First-principles data

At the LAK on r2SCAN geometries level, a Ga atom (bonded to 4 O; to 5 O without the defect; 3.86 Å from the defect) at an O vacancy (charge +2; the missing O was bonded to 2 Ga and 1 Zn; nearest metals Ga at 1.6 Å, Ga at 2.0 Å, Zn at 2.4 Å, Ga at 3.3 Å and Zn at 3.3 Å) in amorphous In-Ga-Zn-O (In:Ga:Zn = 1:3:6) (remark: such values missed their lab check; a learned potential made the glass; includes a lasting rearrangement of the glass) shows a quadrupole interaction constant C_Q of the ⁷¹Ga nucleus of -18.6 MHz.

According to r2SCAN with semicore states, a Ga atom (bonded to 5 O at 1.86 to 2.04 Å) (the lower in coupling of 2 such) in amorphous In-Ga-Zn-O (In:Ga:Zn = 1:4:1) (pristine structure from quench run 4) (remark: such values missed their lab check; a learned potential made the glass) has a quadrupole interaction constant C_Q of the ⁷¹Ga nucleus of -21.7 MHz.